Zr6TlAl6C9Sb2 (P-3m1) by r²SCAN -> net spin moment 0.00 μB/atom
BaIr2P2 (P3221) by r²SCAN -> net spin moment 0.00 μB/atom
Mn3La2O9 (C2/m, monoclinic) by r²SCAN -> net spin moment 0.00 μB/atom
DyNbO4 (I41/a) by r²SCAN (remark: 4f moments left out) -> net spin moment 0.00 μB/atom
NaGeTaO5 (C2/c) by B3LYP -> net spin moment 0.00 μB/atom
GeSO7Se (P-3, trigonal) by r2SCAN+rVV10 -> net spin moment 0.00 μB/atom
rhombohedral perovskite AlLaO3 by GGA-PBEsol -> net spin moment 0.00 μB/atom
W7MnSr23NaN32 (Cm, monoclinic) by r2SCANh -> net spin moment 0.00 μB/atom